Simulation summary

BaLaAuS3 (Cmcm) by r2SCAN+rVV10, without spin-orbit coupling, averaged at 300 K, over all directions => mean hole effective mass m_h* 0.95 m₀